Computed values

We ran r2SCAN + spin-orbit coupling on C3H7N3O3S (No. 14) and found that its E_g (r2SCAN+SOC) is 5.06 eV.
When the barium calcium palladium oxide BaCaPdO3 (No. 12) is calculated with r2SCAN + spin-orbit coupling, the E_g (r2SCAN+SOC) is 0.69 eV.
We ran r2SCAN + spin-orbit coupling on the potassium sodium gold oxide K2Na3AuO4 (No. 12) and found that its E_g (r2SCAN+SOC) is 2.18 eV.
When RbNa2TlI4 (P2/m) is calculated with r2SCAN + spin-orbit coupling, the E_g (r2SCAN+SOC) is 3.15 eV.
We ran r2SCAN + spin-orbit coupling on NaH5P2O8 (No. 14) and found that its E_g (r2SCAN+SOC) is 6.41 eV.
When LiSCN (No. 62) is calculated with r2SCAN + spin-orbit coupling, the E_g (r2SCAN+SOC) is 3.95 eV.
We ran r2SCAN + spin-orbit coupling on the potassium lead iodide K2PbI4 (No. 65) and found that its E_g (r2SCAN+SOC) is 2.65 eV.
We ran r2SCAN + spin-orbit coupling on the potassium calcium bromide K2Ca3Br8 (No. 12) and found that its E_g (r2SCAN+SOC) is 5.27 eV.
We ran r2SCAN + spin-orbit coupling on CeTl2Br2Cl4 (No. 12) and found that its E_g (r2SCAN+SOC) is 1.34 eV.
We ran r2SCAN + spin-orbit coupling on the francium tantalum bromide FrTaBr6 (No. 15) and found that its E_g (r2SCAN+SOC) is 2.09 eV.
We ran r2SCAN + spin-orbit coupling on YLiOTe (No. 129) and found that its E_g (r2SCAN+SOC) is 1.96 eV.
When the yttrium scandium selenide YSc3Se6 (No. 11) is calculated with r2SCAN + spin-orbit coupling, the E_g (r2SCAN+SOC) is 0.71 eV.
When the zinc scandium indium telluride ZnScInTe3 (No. 62) is calculated with r2SCAN + spin-orbit coupling, the E_g (r2SCAN+SOC) is 0.72 eV.
We ran r2SCAN + spin-orbit coupling on the calcium gold fluoride CaAuF5 (No. 2) and found that its E_g (r2SCAN+SOC) is 2.86 eV.
We ran r2SCAN + spin-orbit coupling on Y2O2Se (No. 194) and found that its E_g (r2SCAN+SOC) is 2.34 eV.
When TiLuO3Cl (No. 12) is calculated with r2SCAN + spin-orbit coupling, the E_g (r2SCAN+SOC) is 3.55 eV.